Computed values

1. beryllium dibromide (BeBr2) (#72), holes: r2SCAN + SOC (S²σ/τ)_max at T = 300 K 17 ×10¹⁰ W/(m K² s), (S²σ/τ)_max at T = 600 K 25 ×10¹⁰ W/(m K² s), (S²σ/τ)_max at T = 900 K 26 ×10¹⁰ W/(m K² s)
2. Sr2ScGaO5 (Ima2), electrons: r2SCAN + SOC thermoelectric power (TEP) at 900 K with doping of 1e+18 per cubic centimetre -543 μV K⁻¹, thermoelectric power (TEP) at 900 K with doping of 1e+19 per cubic centimetre -347 μV K⁻¹, thermoelectric power (TEP) at 900 K with doping of 1e+20 per cubic centimetre -164 μV K⁻¹